Simulation summary

- SnTa4C2S (P-6m2): DFT (LDA) average DOS within approximately ±0.2 eV of the Fermi level 0.388 states/eV per atom
- CuPd2Al (P4/mmm): EAM (force field) (remark: doubtful: it relaxed to a cell whose proportions differ from the given one's by over 8%) elastic stiffness coefficient c44 60.56 GPa, VRH Poisson's ratio 0.359, polycrystalline longitudinal elastic wave velocity v_l 4.761 km s⁻¹, polycrystalline transverse sound velocity 2.232 km s⁻¹, elastic Debye temperature θ_D 306.2 K
- ordered Ge0.4Si0.6 (Imma), -1% (010) biaxial strain: MACE-MPA-0 (machine-learned potential) mean atomic volume 21 Å³/atom
- C2H6Cl5TaSe (Cmc21): rVV10 hole eff. mass (directional harmonic avg.) 3.559 m_e
- Al3Cu2NiZrSc2 (Amm2), (100) plane strained biaxially by +2.25%, remaining dimensions unchanged: DFT-PBEsol average DOS within approximately ±0.2 eV of the Fermi level 0.561 states/eV per atom, ΔE vs. the undeformed cell 11.89 meV atom⁻¹, average in-plane stress (tensile positive) 5.132 GPa
- dolomite CaMgC2O6 (R-3), -0.8% uniaxial strain along [11-20]: DFT (r2SCAN) ΔE vs. the undeformed cell 0.317 meV atom⁻¹, uniaxial tensile stress (negative in compression) -1.188 GPa
- silver tetrathioarsenate (Ag3AsS4) (Pmn21), -1% (100) biaxial strain: hybrid DFT (HSE06) longest center-to-vertex distance in the Ag coordination polyhedron 2.619 angstrom, strain perpendicular to the (100) plane 1.173 %
- Ni2VGe (P21/m): DFT (r2SCAN) E_form -0.2 eV/atom